Calculated properties

Compound & Symmetry & System & Theory & Remark & Result & experiment \\
\hline
ZrMn$_{2}$Pd$_{9}$ intermetallic & P4/mmm, No. 123 & uniaxial ε_[100] = +2.4%, ε$_{⊥}$ = 0 & DFT-r2SCAN & - & density of states within about 0.4 eV of the Fermi energy 0.641 states/eV per atom; electron spin polarization in an energy window around E$_{F}$ -9.27 %; largest on-site spin moment 4.231 μB & - \\
Al$_{2}$SbAs & R$\bar{3}$m, No. 166 & - & DFT-HSE06 & - & computed energy gap 0.6 eV & - \\
HfCo$_{5}$ intermetallic & F$\bar{4}$3m, No. 216 & - & PET-OMat-S (machine-learned potential) & - & atomic volume 13 Å³/atom & - \\
KOsOCl$_{4}$ & C2/m, No. 12 & ε_[010] = +1.6%, uniaxial & HSE06+D3(BJ) & doubtful: the k-mesh, or the interpolation on it, may be too coarse & net magnetic moment μ 0.1 μ_B/atom & - \\
La$_{12}$In$_{3}$Al intermetallic & P4/mmm, No. 123 & - & PET-MAD-S 1.6 (machine-learned potential) & - & ΔH$_{f}$ -0.3 eV/atom & - \\
Pd$_{4}$In intermetallic & Imma, No. 74 & - & TASK & - & computed energy gap 0.0 eV & - \\
CsKLaBiTe$_{4}$ & P2/m, No. 10 & - & DFT-HSE06 & - & computed minimum direct band gap 2.165 eV; orientationally averaged effective hole mass (harmonic average) 0.545 mₑ & - \\
C$_{2}$N$_{4}$O$_{4}$Te$_{3}$ & C2/c, No. 15 & - & r2SCAN+D3(BJ) & - & ΔH$_{f}$ 0.4 eV/atom & - \\
Tl$_{2}$Te (thallium telluride) & P$\bar{3}$m1, No. 164 & - & DFT (LDA) & doubtful: the gap is so narrow that the bands may be crossed or inverted & computed energy gap 0.0 eV & - \\
SrYF$_{5}$ (strontium yttrium fluoride) & P4/mmm, No. 123 & - & SevenNet-0+D3(BJ) (machine-learned potential) & - & lowest Γ-point phonon frequency excluding acoustic modes (imaginary reported as negative) 67.97 cm-1 & - \\
InGa3N3Sb & Cm & +2.4% biaxial strain in the (001) plane, other dimensions held & DFT-r2SCAN & doubtful & density of states within about 0.2 eV of the Fermi energy 0.139 states/eV per atom; strain energy E$_{s}$ 8.319 meV atom⁻¹ & - \\
CaSnTi$_{2}$O$_{6}$ (calcium tin titanium oxide) & P4mm, No. 99 & - & optB88-vdW & - & computed minimum direct band gap 2.674 eV & - \\
Ge$_{6}$Se$_{5}$Te & C2/m, No. 12 & ε_[010] = -1%, uniaxial & DFT-r2SCAN & - & strain energy E$_{s}$ 0.497 meV atom⁻¹; σ$_{uniaxial}$ (tensile > 0) -0.723 GPa & - \\
Na2LiWO3H3 & R3 & - & DFT-PBEsol & - & computed minimum direct band gap 3.417 eV & - \\
Ni$_{3}$In$_{2}$ intermetallic & P$\bar{3}$m1, No. 164 & - & DFT-r2SCAN & - & ΔH$_{f}$ 0.0 eV/atom & - \\
cubic NO$_{2}$ & - & - & rev-vdW-DF2 & - & orientationally averaged effective hole mass (harmonic average) 2.087 mₑ; shear modulus (VRH average) 7.55 GPa; Young's modulus (Voigt–Reuss–Hill average) 18.46 GPa; C$_{11}$ 25.80 GPa; C$_{12}$ 3.76 GPa & - \\
AuSn$_{4}$ intermetallic & I4$_{1}$/a, No. 88 & - & SCAN & doubtful: it includes the strain energy of another functional's geometry & ΔH$_{f}$ 0.0 eV/atom & AuSn4 (phase not stated): formation enthalpy = -9.25 kcal/mol, or -0.0802 eV/atom (298.15 K) \\
Nb$_{3}$GeN & Cmcm, No. 63 & at the lattice parameters of V$_{3}$GeN & DFT-PBEsol & - & avg. NN distance r$_{NN}$ 2.113 Å; average nearest-neighbor distance at the 2-coordinate Nb site 2.037 Å & - \\
LuInTe$_{3}$ (lutetium indium telluride) & Cmc2$_{1}$, No. 36 & - & r2SCAN+D3(BJ) & - & mass per unit volume 6.381 g/cc; avg. NN distance r$_{NN}$ 2.828 Å; lattice parameter a 4.368 Å; b lattice parameter 22.31 Å; lattice constant c 7.185 Å; first-shell ⟨d⟩ at the Te site 2.941 Å & - \\
BaAlGeH & P3m1 & - & TASK & - & electron effective mass m* 0.46 mₑ & - \\
UPd2Si2 & I4/mmm & +1.2% biaxial strain in the (001) plane & DFT-HSE06 & - & net magnetic moment μ 0.0 μ_B/atom & - \\
CdIn4P4S & R3m & +2% biaxial strain in the (0001) plane & DFT-HSE06 & - & lattice parameter a 4.252 Å; lattice constant c 50.56 Å; mass per unit volume 4.579 g/cc; avg. NN distance r$_{NN}$ 2.553 Å; min. In–1NN distance 2.505 Å; longest In bond length in the first coordination shell 2.579 Å & - \\
CuBC4N4 & P-43m & -1% biaxial strain in the (110) plane & DFT-HSE06 & - & atomic volume 16 Å³/atom & - \\
EuHg$_{2}$ intermetallic & P6/mmm, No. 191 & - & MACE-MPA-0 (machine-learned potential) & - & shear modulus (VRH average) 16.93 GPa; Young's modulus (Voigt–Reuss–Hill average) 43.94 GPa; VRH Poisson's ratio 0.297; longitudinal wave speed c$_{L}$ in a polycrystal 2.317 km/s; transverse acoustic velocity v$_{T}$ in polycrystalline form 1.244 km/s; Debye temperature from elastic constants 136.2 K & - \\